Simulation summary

Crystal	Theory	Remark	Result
single Ru adatom on the Cu_0.75Zr_0.25 top layer of Cu(111)	transition-state theory on r2SCAN+rVV10	not checked against measurements; the adatom is metastable, as it's lower once it enters or rearranges the surface; the added element's arrangement is assumed	surface-diffusion hop rate per path, lowest-barrier direction, 25 °C 2.6e+06 s⁻¹; surface-diffusion hop rate per path, lowest-barrier direction, 100 °C 4e+07 s⁻¹; surface-diffusion hop rate per path, lowest-barrier direction, 250 °C 9e+08 s⁻¹; surface-diffusion hop rate per path, lowest-barrier direction, 400 °C 5e+09 s⁻¹
isolated Ti atom adsorbed on the basal plane of single-layer 1T-HfS2	transition-state theory on r2SCAN+rVV10	this method missed its lab check on barriers; may depend on the cell and k-mesh	surface-diffusion hop rate per path, lowest-barrier direction, 25 °C 1.6e-05 s⁻¹; surface-diffusion hop rate per path, lowest-barrier direction, 100 °C 0.055 s⁻¹; surface-diffusion hop rate per path, lowest-barrier direction, 250 °C 610 s⁻¹; surface-diffusion hop rate per path, lowest-barrier direction, 400 °C 110000 s⁻¹
single molybdenum adatom on a pseudomorphic niobium monolayer on molybdenum (110)	transition-state theory on PBEsol with r2SCAN+rVV10's prefactor	not checked against measurements; the added element's arrangement is assumed	surface-diffusion hop rate per path, lowest-barrier direction, 25 °C 3.2e+06 s⁻¹; surface-diffusion hop rate per path, lowest-barrier direction, 100 °C 4.6e+07 s⁻¹; surface-diffusion hop rate per path, lowest-barrier direction, 250 °C 9.7e+08 s⁻¹; surface-diffusion hop rate per path, lowest-barrier direction, 400 °C 5.3e+09 s⁻¹
a single In adatom on Ru(0001)	transition-state theory on PBEsol with r2SCAN+rVV10's prefactor	the same calculation in r2SCAN+rVV10 missed its lab check on barriers	surface-diffusion hop rate per path, lowest-barrier direction, 25 °C 6.3e+10 s⁻¹
one Rh atom adsorbed on Si(111) with each topmost Si atom capped by a single F	transition-state theory on PBEsol with r2SCAN+rVV10's prefactor	the same calculation in r2SCAN+rVV10 missed its lab check on barriers; it lies within the top layers, so is no ordinary adatom; an idealized termination	surface-diffusion hop rate per path, lowest-barrier direction, 25 °C 1.8e-22 s⁻¹; surface-diffusion hop rate per path, lowest-barrier direction, 100 °C 1.1e-15 s⁻¹; surface-diffusion hop rate per path, lowest-barrier direction, 250 °C 5.5e-08 s⁻¹; surface-diffusion hop rate per path, lowest-barrier direction, 400 °C 0.0010 s⁻¹
copper adatom on rhodium (111)	transition-state theory on r2SCAN+rVV10 with PBEsol's prefactor	this method missed its lab check on barriers; the slab's magnetism may be an artefact	surface-diffusion hop rate per path, lowest-barrier direction, 25 °C 1.9e+10 s⁻¹; surface-diffusion hop rate per path, lowest-barrier direction, 100 °C 4.8e+10 s⁻¹
iridium adatom on tungsten (211)	transition-state theory on PBEsol	the same calculation in r2SCAN+rVV10 missed its lab check on barriers; the search for paths was incomplete; a saddle lies slightly off the traced path	surface-diffusion hop rate per path, lowest-barrier direction, 25 °C 4.6 s⁻¹; surface-diffusion hop rate per path, lowest-barrier direction, 100 °C 950 s⁻¹; surface-diffusion hop rate per path, lowest-barrier direction, 250 °C 420000 s⁻¹; surface-diffusion hop rate per path, lowest-barrier direction, 400 °C 1.2e+07 s⁻¹
single Cu adatom on Nb(1 ML, pseudomorphic)/Ta(110)	transition-state theory on r2SCAN+rVV10	not checked against measurements; the added element's arrangement is assumed	surface-diffusion hop rate per path, lowest-barrier direction, 25 °C 3.2e+07 s⁻¹; surface-diffusion hop rate per path, lowest-barrier direction, 100 °C 2.6e+08 s⁻¹; surface-diffusion hop rate per path, lowest-barrier direction, 250 °C 2.9e+09 s⁻¹; surface-diffusion hop rate per path, lowest-barrier direction, 400 °C 1.1e+10 s⁻¹
single adsorbed copper atom on bare (0001)-oriented theta-TaN terminated by its tantalum plane	transition-state theory on r2SCAN+rVV10 with rev-vdW-DF2's prefactor	this method missed its lab check on barriers; the slab's magnetism may be an artefact	surface-diffusion hop rate per path, lowest-barrier direction, 25 °C 1.8e+09 s⁻¹; surface-diffusion hop rate per path, lowest-barrier direction, 100 °C 7.4e+09 s⁻¹; surface-diffusion hop rate per path, lowest-barrier direction, 250 °C 3.7e+10 s⁻¹; surface-diffusion hop rate per path, lowest-barrier direction, 400 °C 9e+10 s⁻¹
single Fe adatom on a MoS2 monolayer	transition-state theory on r2SCAN+rVV10	this method missed its lab check on barriers	surface-diffusion hop rate per path, lowest-barrier direction, 25 °C 0.57 s⁻¹; surface-diffusion hop rate per path, lowest-barrier direction, 100 °C 240 s⁻¹; surface-diffusion hop rate per path, lowest-barrier direction, 250 °C 240000 s⁻¹; surface-diffusion hop rate per path, lowest-barrier direction, 400 °C 1.1e+07 s⁻¹
carbon adatom on silver (111)	transition-state theory on RPBE with r2SCAN+rVV10's prefactor	the same calculation in r2SCAN+rVV10 missed its lab check on barriers; only a scale, as the barrier is under 3 kT	surface-diffusion hop rate per path, lowest-barrier direction, 400 °C 8.1e+11 s⁻¹
a single Ru adatom on Ir(111) under 3% of biaxial compression	transition-state theory on r2SCAN+rVV10	not checked against measurements; only a scale, as the barrier is under 3 kT	surface-diffusion hop rate per path, lowest-barrier direction, 400 °C 9.8e+10 s⁻¹